DFT results

crystal; space group; case; measured; method; remark; result
Cu2 Ga1 In1 Se2 Te2; No. 42; -; -; B3LYP; -; calculated lowest direct bandgap 0.831 eV
Al1 B1 Ga3 Sb5; No. 44; -; -; HSE03; -; calculated lowest direct bandgap 0.371 eV
InGa3AlSb5; R3m; +2% biaxial strain in the (0001) plane; -; HSE06 hybrid DFT; -; calculated lowest direct bandgap 0.285 eV
Y2SSeH2; P-3m1; -; -; HISS+SOC; -; calculated lowest direct bandgap 3.258 eV
Ag2Se; Pnma; -; Ag2Se (P212121): band gap = 0.07 eV (approximate); r2SCANh; doubtful; calculated lowest direct bandgap 0.476 eV
Rb2SrCd2S4; C2/m; +2% biaxial strain in the (001) plane, other dimensions held; -; DD-RSH-CAM; -; calculated lowest direct bandgap 3.559 eV
Ag2 Hg1 S3 Se1 Sn1; No. 8; -; -; HSE06 hybrid DFT; -; calculated lowest direct bandgap 0.834 eV
La6 Mo1 S12; No. 148; -; -; M06-SX; -; calculated lowest direct bandgap 1.403 eV
Cd2OSe; Fdd2; on the lattice of Mn2OSe; -; GGA-PBEsol; doubtful: it relaxed to a cell whose proportions differ from the given one's by over 8%; calculated lowest direct bandgap 0.332 eV
Be1 Cu2 S4 Si1; No. 121; +3% biaxial strain in the (100) plane, other dimensions held; -; HSE06 hybrid DFT; -; calculated lowest direct bandgap 2.643 eV
tetragonal BaO2; I4/mmm; +2.4% shear strain between [001] and [110]; -; r2SCAN meta-GGA; -; calculated lowest direct bandgap 2.692 eV
MgCd2Zn2S5; Imm2; +1% biaxial strain in the (001) plane; -; HSEsol; -; "calculated lowest direct bandgap 2.722 eV; strain energy E_s 0.913 meV atom⁻¹; direction-averaged in-plane stress σ_ip (positive for tension) 0.659 GPa"